formula	space group	system	theory	ionization potential (IP) [eV]
WTi$_{2}$CaO$_{8}$	C2/m, No. 12	(100) facet, 10.5 Å thick layer	optB86b-vdW	6.93
CaLi$_{2}$I$_{4}$	C2/m, No. 12	(110) facet, 13.0 Å thick layer	LAK	6.75
Si$_{2}$CGe	C2, No. 5	(100) facet, 12.0 Å thick layer	HSE06	5.28
Cs2GeSeTe	P21/m	(010) surface, 8.8 Å film	r²SCAN	3.24